Se-substituted InP (F-43m, P-site dopant fraction 6.25%, dopant concentration 1.2×10²¹ cm⁻³), periodic array of neutral dopants, at the undoped r2SCAN+rVV10 lattice, no spin-orbit coupling by TASK on r2SCAN geometries (remark: the same calculation in HSE06 missed its lab check; the sampled k-points may miss some valleys) -> Fermi energy referenced to the VBM 2.629 eV, doping-induced increase in optical bandgap 0.929 eV, electron optical mass 0.308 m0, Drude plasma frequency 2.34 eV